r²SCAN+rVV10 predicts that wurtzite GaN containing 8.33 at.% lutetium relative to total cations ((0001) film at 0% biaxial strain, one quasi-random Ga44Lu4N48 cell, uniform polarization reversal through the layered hexagonal structure) has a volume per cation site (at the transition state) of 22.77 Å³, a c/a ratio (at the transition state) of 1.573 and a calculated band gap (at the transition state) of 2.26 eV.
r²SCAN+rVV10 predicts that wurtzite Al₀.₇₅Sc₀.₂₅N containing 16.7 at.% gallium relative to total cations ((0001) film at -2% biaxial strain, one quasi-random Al28Sc12Ga8N48 cell) has a volume per cation site of 22.30 Å³, a c/a ratio of 1.627, a mean internal parameter u of 0.3800 and a mean in-plane stress (positive if tensile) of -7.5 GPa.
r²SCAN+rVV10 gives wurtzite Al0.75Sc0.25N with Be on 4.17% of the cation sites and O on 4.17% of the anion sites (stress-free, one quasi-random Al34Sc12Be2N46O2 cell) a volume per cation site of 22.31 Å³, a c/a ratio of 1.543 and a mean internal parameter u of 0.3902.
r²SCAN+rVV10 predicts that polar o-ZrO₂ with 3.12% of the cations replaced by Ca and 1.56% of the O sites left vacant as compensation ((111) film at +3% biaxial strain, one quasi-random Zr31CaO63 cell, uniform polarization reversal with oxygen crossing the cation planes, through Pbcm) has a volume per cation site (at the transition state) of 34.70 Å³ and a calculated band gap (at the transition state) of 3.89 eV.
r²SCAN+rVV10 gives polar orthorhombic (Pca21) ZrO2 with Ce on 6.25% of the cation sites ((111) film at 0% biaxial strain, one quasi-random Zr30Ce2O64 cell, uniform polarization reversal through the tetragonal structure) a volume per cation site (at the transition state) of 34.36 Å³ and a calculated band gap (at the transition state) of 2.59 eV.
r²SCAN+rVV10 predicts that the nonpolar orthorhombic Pbcn polymorph of HfO₂ at an Sn cation fraction of 3.12% (stress-free, one quasi-random Hf31SnO64 cell) has a volume per cation site of 36.40 Å³.
r²SCAN+rVV10 gives planar-constrained hexagonal h-Al₀.₆₇Sc₀.₃₃N with 8.33% of the cations replaced by B (clamped to the wurtzite phase's (0001) plane at 0% biaxial strain, one quasi-random Al28Sc16B4N48 cell) a volume per cation site of 20.99 Å³, a c/a ratio of 1.418 and a mean in-plane stress (positive if tensile) of -12.5 GPa.
r²SCAN+rVV10 gives planar-constrained hexagonal h-GaN with 16.7% of the cations replaced by Lu (stress-free, one quasi-random Ga40Lu8N48 cell) a volume per cation site of 23.50 Å³ and a c/a ratio of 1.375.
r²SCAN+rVV10 gives monoclinic P21/c HfO₂ doped with 12.5% Ti on the cation sites (clamped to the polar phase's (111) plane at 0% biaxial strain, in its own lowest orientation, one quasi-random Hf28Ti4O64 cell) (remark: the monoclinic phase is strongly distorted) a volume per cation site of 34.30 Å³ and a mean in-plane stress (positive if tensile) of 1.7 GPa.
r²SCAN+rVV10 predicts that orthorhombic Pca2_1 Hf₀.₅Zr₀.₅O₂ with Ga and Sc on 6.25% and 6.25% of the cation sites and compensating V_O on 3.12% of the O sites (stress-free, one quasi-random Hf14Zr14Ga2Sc2O62 cell, uniform polarization reversal with oxygen crossing the cation planes, through Pbcm) (remark: a more distorted form of the stress-free polar phase is lower; includes an atom's hop to another site) has a volume per cation site (at the transition state) of 32.74 Å³ and a calculated band gap (at the transition state) of 3.99 eV.
r²SCAN+rVV10 predicts that Mg-Ti co-doped wurtzite AlN with 16.7% Mg and 16.7% Ti on the cation sites ((0001) film at +1% biaxial strain, one quasi-random Al32Mg8Ti8N48 cell) has a volume per cation site of 22.22 Å³, a c/a ratio of 1.540, a mean internal parameter u of 0.3910 and a mean in-plane stress (positive if tensile) of 3.4 GPa.
r²SCAN+rVV10 gives wurtzite GaN containing 16.7 at.% yttrium relative to total cations ((0001) film at +2% biaxial strain, one quasi-random Ga40Y8N48 cell, lowest unconstrained path found for polarization reversal in 48 formula units) a volume per cation site (at the transition state) of 25.31 Å³, a c/a ratio (at the transition state) of 1.555 and a calculated band gap (at the transition state) of 1.87 eV.
r²SCAN+rVV10 predicts that Ca-Hf co-doped wurtzite AlN with 8.33% Ca and 8.33% Hf on the cation sites ((0001) film at +2% biaxial strain, one quasi-random Al40Ca4Hf4N48 cell) has a volume per cation site of 22.91 Å³, a c/a ratio of 1.517, a mean internal parameter u of 0.3942 and a mean in-plane stress (positive if tensile) of 6.9 GPa.
r²SCAN+rVV10 predicts that polar orthorhombic (Pca21) ZrO2 with Sc on 6.25% of the cation sites and compensating vacancies on 1.56% of the O sites ((111) film at -2% biaxial strain, one quasi-random Zr30Sc2O63 cell, lowest unconstrained path found for polarization reversal in 32 formula units) has a volume per cation site (at the transition state) of 33.36 Å³ and a calculated band gap (at the transition state) of 4.18 eV.
r²SCAN+rVV10 predicts that zinc blende AlN with Zn on 16.7% of the cation sites and Hf on 16.7% of the cation sites (stress-free, one quasi-random Al32Zn8Hf8N48 cell) has a volume per cation site of 22.67 Å³.
r²SCAN+rVV10 predicts that germanium-doped Hf₀.₅Zr₀.₅O₂ in the polar Pca2_1 phase, Ge on 6.25% of cation sites (stress-free, one quasi-random Hf15Zr15Ge2O64 cell) has a volume per cation site of 33.44 Å³ and a mean polar displacement of the anions from their fluorite sites of 0.241 Å.
r²SCAN+rVV10 predicts that tetragonal (P42/nmc) HfO2 (stress-free) has a volume per cation site of 32.95 Å³.
r²SCAN+rVV10 predicts that silicon-doped Hf₀.₅Zr₀.₅O₂ in the polar Pca2_1 phase, Si on 6.25% of cation sites (clamped to the polar phase's (001) plane at -2% biaxial strain, in its own lowest orientation, one quasi-random Hf15Zr15Si2O64 cell) has a volume per cation site of 32.53 Å³ and a mean in-plane stress (positive if tensile) of -7.2 GPa.
r²SCAN+rVV10 gives polar o-HfO₂ with 3.12% of the cations replaced by Sr and 1.56% of the O sites left vacant as compensation ((001) film at +1% biaxial strain, one quasi-random Hf31SrO63 cell, lowest unconstrained path found for polarization reversal in 32 formula units) a volume per cation site (at the transition state) of 34.22 Å³ and a calculated band gap (at the transition state) of 4.05 eV.
r²SCAN+rVV10 gives titanium-doped HfO₂ in the polar Pca2_1 phase, Ti on 6.25% of cation sites ((001) film at -1% biaxial strain, one quasi-random Hf30Ti2O64 cell, uniform polarization reversal through the tetragonal structure) a volume per cation site (at the transition state) of 32.42 Å³ and a calculated band gap (at the transition state) of 3.50 eV.
r²SCAN+rVV10 gives polar orthorhombic (Pca21) ZrO2 with Ge on 9.38% of the cation sites (stress-free, one quasi-random Zr29Ge3O64 cell, lowest unconstrained path found for polarization reversal in 32 formula units) (remark: the polar phase is strongly distorted) a volume per cation site (at the transition state) of 33.79 Å³ and a calculated band gap (at the transition state) of 4.53 eV.
r²SCAN+rVV10 predicts that non-polar orthorhombic HfO₂ (space group Pbcn) co-doped with 3.12 cat.% La and 3.12 cat.% Ta (stress-free, one quasi-random Hf30LaTaO64 cell) has a volume per cation site of 36.66 Å³.
r²SCAN+rVV10 predicts that polar orthorhombic (Pca21) HfO2 with Ga on 12.5% of the cation sites and Nb on 12.5% of the cation sites (stress-free, one quasi-random Hf24Ga4Nb4O64 cell, uniform polarization reversal with the polar and spacer layers swapping roles) has a volume per cation site (at the transition state) of 34.08 Å³ and a calculated band gap (at the transition state) of 3.71 eV.
r²SCAN+rVV10 gives polar orthorhombic (Pca21) Hf0.5Zr0.5O2 with Sc on 6.25% of the cation sites and compensating vacancies on 1.56% of the O sites ((111) film at -3% biaxial strain, one quasi-random Hf15Zr15Sc2O63 cell, uniform polarization reversal with the polar and spacer layers swapping roles) a volume per cation site (at the transition state) of 32.76 Å³ and a calculated band gap (at the transition state) of 4.15 eV.
r²SCAN+rVV10 gives charge-compensated Al-doped tetragonal HfO₂ (P42/nmc) with Al on 6.25% of cation sites and vacancies on 1.56% of O sites (clamped to the polar phase's (001) plane at -2% biaxial strain, in its own lowest orientation, one quasi-random Hf30Al2O63 cell) (remark: the tetragonal cell is distorted, and is tetragonal only on average) a volume per cation site of 32.55 Å³ and a mean in-plane stress (positive if tensile) of -4.7 GPa.
r²SCAN+rVV10 gives Al/Ta co-doped tetragonal HfO₂ (P42/nmc) with 6.25% Al and 6.25% Ta on the cation sites (clamped to the polar phase's (001) plane at +2% biaxial strain, in its own lowest orientation, one quasi-random Hf28Al2Ta2O64 cell) (remark: the tetragonal cell is distorted, and is tetragonal only on average) a volume per cation site of 33.97 Å³ and a mean in-plane stress (positive if tensile) of 4.1 GPa.
r²SCAN+rVV10 predicts that the nonpolar orthorhombic Pbcn polymorph of Hf₀.₅Zr₀.₅O₂ at an Sn cation fraction of 37.5% (stress-free, one quasi-random Sn12Hf10Zr10O64 cell) has a volume per cation site of 36.21 Å³.
r²SCAN+rVV10 predicts that polar orthorhombic (Pca21) HfO2 with Gd on 12.5% of the cation sites and Ta on 12.5% of the cation sites (stress-free, one quasi-random Hf24Gd4Ta4O64 cell, uniform polarization reversal with oxygen crossing the cation planes, through Pbcm) (remark: 4f levels left out) has a volume per cation site (at the transition state) of 33.11 Å³ and a calculated band gap (at the transition state) of 3.97 eV.
r²SCAN+rVV10 predicts that tetragonal (P42/nmc) ZrO2 with Al on 6.25% of the cation sites and Ta on 6.25% of the cation sites (clamped to the polar phase's (001) plane at +2% biaxial strain, in its own lowest orientation, one quasi-random Zr28Al2Ta2O64 cell) (remark: the tetragonal cell is distorted, and is tetragonal only on average) has a volume per cation site of 34.60 Å³ and a mean in-plane stress (positive if tensile) of 5.0 GPa.
r²SCAN+rVV10 predicts that Mg-Hf co-doped wurtzite Al₀.₆₇Sc₀.₃₃N with 2.08% Mg and 2.08% Hf on the cation sites (stress-free, one quasi-random Al30Sc16HfMgN48 cell, lowest unconstrained path found for polarization reversal in 48 formula units) has a volume per cation site (at the transition state) of 22.08 Å³, a c/a ratio (at the transition state) of 1.251 and a calculated band gap (at the transition state) of 1.97 eV.
r²SCAN+rVV10 gives wurtzite AlN with B on 12.5% of the cation sites (stress-free, one quasi-random Al42B6N48 cell, lowest unconstrained path found for polarization reversal in 48 formula units) a volume per cation site (at the transition state) of 19.88 Å³, a c/a ratio (at the transition state) of 1.617 and a calculated band gap (at the transition state) of 4.57 eV.
r²SCAN+rVV10 gives antipolar orthorhombic (Pbca) HfO2 with Y on 6.25% of the cation sites, Ce on 3.12% of the cation sites and compensating vacancies on 1.56% of the O sites (stress-free, one quasi-random Hf29Y2CeO63 cell) a volume per cation site of 33.47 Å³.